| Compound | Symmetry | System | Method | Remark | Result |
|---|---|---|---|---|---|
| Al4Te3O3 | Cm, No. 8 | - | DFT-PBEsol | doubtful | hole mass (harmonic mean over directions) 1.119 m_e |
| ScInSeTe2 | R-3m, No. 166 | ordered, space group R-3m, 0% unlike pairs | GAM | - | density of states within about 0.4 eV of the Fermi level 0.226 states/eV per atom |